First-principles data

Sn2Si5 (No. 74)
functional: PET-OMat-S (machine-learned potential)
enthalpy of formation: 0.1 eV per atom

Co4Ni3Cu (No. 47)
functional: PET-OMat-S (machine-learned potential)
enthalpy of formation: 0.1 eV per atom

Ba2HfZrO6 (P4/mmm)
functional: DFT (PBEsol)
enthalpy of formation: -3.4 eV per atom

Ti2S3Se, sheet
functional: DFT (PBEsol)
enthalpy of formation: -1.3 eV per atom